Formula, Space group, Theory, Calculated smallest valence-to-conduction band gap at the same k-point [eV]
Zn4Cd2STe2Se3, "Cm, #8", vdW-DF2, 0.580
SnLi8GeO8, "Amm2, #38", PBEsol, 3.207